Simulation summary

tetragonal RuTa, +1% biaxial strain in the (100) plane; r2SCAN (remark: doubtful: two programs disagree under PBEsol); extinction coefficient at 193 nm 3.254